{"compound": "cation–anion codoped Pca2₁ Hf₀.₅Zr₀.₅O₂ (Ta on 3.12% of cation sites, N on 1.56% of anion sites)", "system": "no applied stress, Zr₁₆Hf₁₅TaO₆₃N quasirandom supercell (one configuration), homogeneous reversal via polar-spacer layer interchange", "method": "DFT-r2SCAN", "remark": "not checked against measurements", "energy of the reversed state relative to the start, with the dopants left in place [meV per formula unit]": 6.1, "spontaneous polarization (half the charge switched along c) [μC/cm²]": 52.1}
{"compound": "wurtzite-type Al₀.₈₃Sc₀.₁₇N with lanthanum substituted on 4.17% of the cation sites", "system": "zero external stress, random alloy modelled by one Al₃₈Sc₈La₂N₄₈ SQS", "method": "r²SCAN+rVV10", "volume per cation site [Å³]": 22.64, "c/a ratio": 1.578, "mean internal parameter u": 0.3863}
{"compound": "the third transition state in the aqueous cleavage of the Ge-O bond of GeF3-OGe(OH)3 (a cluster model of GeO2) by HF2⁻", "system": "3 further explicit waters, etchant at 1 mol/L, associative path; at this point: Ge-O breaks and 3 H transfers", "method": "ωB97M-V/SMD//B3LYP-D4", "Ge-O Wiberg bond order (bond to the leaving group)": 0.05, "intrinsic atomic orbital charge on the central Ge [e]": 1.90, "intrinsic atomic orbital charge on the leaving O [e]": -0.86}
{"compound": "H_i point defect near the interface of a-ZrO₂ on a-Al₂O₃", "system": "z = 5.8 Å into a-ZrO₂ (z = 0 at interface 2), nearest bonded atoms 1 O at q = +1 and 2 Zr at q = -1", "method": "HISS", "remark": "one site in one model; the H stays a proton, with its electrons on the stack's own atoms; the same calculation in HSE06 missed its lab check", "effective correlation energy U (charge 0) [eV]": -1.27}
{"compound": "gaseous VO(NH2)2", "system": "name: diamidooxovanadium", "method": "ωB97M-V without VV10//ωB97X-D3(BJ)", "remark": "not checked against measurements", "mean static electronic polarizability [Å³]": 8.56}
{"compound": "polar orthorhombic (Pca21) ZrO2 with Y on 3.12% of the cation sites, Sc on 3.12% of the cation sites and compensating vacancies on 1.56% of the O sites", "system": "stress-free, one quasi-random Zr30YScO63 cell", "method": "DFT (LDA)", "mean static permittivity (at fixed strain)": 24.5, "static permittivity along the long axis a (at fixed strain)": 20.9, "static permittivity along b (at fixed strain)": 26.1, "static permittivity along the polar axis c (at fixed strain)": 26.4}
{"compound": "Al₂Cu", "space_group": "I4/mcm", "system": "point defect Mg_{Cu}, chemical-potential range limited by precipitation of the pure elements or by vacancies forming spontaneously, without other compounds as competing phases", "method": "optB86b-vdW on r²SCAN geometries", "remark": "not checked against measurements", "solution energy (Cu-rich, Mg from bulk Mg) [eV]": 1.48, "solution energy (Al-rich, Mg from bulk Mg) [eV]": 1.00}
{"compound": "amorphous phase of In-Ga-Zn-O with 3:1:1 cation stoichiometry", "system": "O atom (bonded to 1 In, 1 Ga and 2 Zn; 2.74 Å from the defect) at interstitial H (charge -1; as H on metal; nearest metals In at 1.9 Å, In at 1.9 Å, Ga at 2.7 Å, Zn at 3.0 Å and Zn at 3.0 Å)", "method": "HSE06 on r²SCAN geometries", "remark": "such values missed their lab check; a learned potential made the glass; usually not the lowest form at this charge; includes a lasting rearrangement of the glass", "quadrupole coupling C_Q of ¹⁷O [MHz]": -2.32}
{"compound": "splitting of an adsorbed CH₃C(C)CCCH₃ molecule into 2 CH₃CC adspecies on Ru(101̄1)", "method": "r²SCAN+rVV10//rev-vdW-DF2", "remark": "the same calculation in rev-vdW-DF2 missed its lab check", "activation barrier from the adsorbed reactant [eV]": 0.81}
{"compound": "the gas-phase reaction ZnMe2(C2H4) → ZnMe2 + C2H4", "method": "PBE0-D3(BJ)", "remark": "not checked against measurements; a ligand is only loosely held", "bond dissociation enthalpy at 298 K [kJ/mol]": 8.2, "reaction entropy at 298 K and 1 bar [J/(mol K)]": 94}
{"compound": "amorphous phase of In-Ga-Zn-O with 4:2:3 cation stoichiometry", "system": "O atom (bonded to 1 Ga and 2 Zn; 2.37 Å from the defect) at interstitial H (charge +1; as a hydroxyl; nearest metals Zn at 2.5 Å, Zn at 2.7 Å, Zn at 2.8 Å, In at 2.9 Å and Ga at 3.6 Å)", "method": "DFT-r2SCAN", "remark": "not checked against measurements; a learned potential made the glass; without the cell's charged background, about 0.2 eV higher per unit of positive charge; with the core hole its sign may differ", "initial-state O 1s binding-energy shift (relative to its element's mean in the defect-free film) [eV]": 0.11, "initial-state O 1s binding-energy shift (relative to the same atom without the defect) [eV]": 0.24}
{"compound": "Y + Nb system (two neutral atoms in free space)", "system": "ΔE = E_pair − ΣE_atom, lowest electronic state identified", "method": "scalar-relativistic LDA", "remark": "not checked against measurements; the basis may hold a barely bound electron too tightly", "interaction energy (0.35 Å apart) [eV]": 6569.9}
{"compound": "CH₃OH adsorbed on the Si-terminated CoSi₂(111) surface", "method": "rev-vdW-DF2", "remark": "this method missed its lab check on binding energies", "harmonic free energy of adsorption at 10 Pa (200 °C) [eV]": 0.63, "harmonic free energy of adsorption at 10 Pa (300 °C) [eV]": 0.86, "harmonic free energy of adsorption at 10 Pa (400 °C) [eV]": 1.09}
{"compound": "In-Ga-O in the amorphous phase (In:Ga at. ratio 3:1)", "system": "O atom (bonded to 3 In; 3.64 Å from the defect) at an O vacancy (charge 0; the missing O was bonded to 3 In and 1 Ga; nearest metals In at 1.9 Å, In at 2.2 Å, In at 2.5 Å, Ga at 3.1 Å and Ga at 3.5 Å)", "method": "LAK on r²SCAN geometries", "remark": "such values missed their lab check; a learned potential made the glass; it may ionize in a larger cell; includes a lasting rearrangement of the glass", "quadrupole coupling C_Q of ¹⁷O [MHz]": 3.82}
{"compound": "Br + Pb system (two neutral atoms in free space)", "system": "lowest electronic state found, classical scattering, repulsive part of the potential, Br projectile on a stationary Pb target, lab-frame energy", "method": "scalar-relativistic r²SCAN", "remark": "not checked against measurements", "nuclear stopping cross section (at 139 eV) [eV Å²]": 299, "nuclear stopping cross section (at 416 eV) [eV Å²]": 573, "nuclear stopping cross section (at 1386 eV) [eV Å²]": 1090, "nuclear stopping cross section (at 4157 eV) [eV Å²]": 1780}
{"compound": "clean (1̄11) surface of monoclinic ZrO₂", "system": "ordered monolayer of the thiol C8H18S (R-SH → RS* + H*, R = octyl, H* on a surface anion), packing density 2.25 molecules/nm², 1 per supercell", "method": "BEEF-vdW on rev-vdW-DF2 geometries", "remark": "not checked against measurements", "reaction energy per molecule (from the uncoated surface and the gas, negative if favourable) [eV]": -1.45}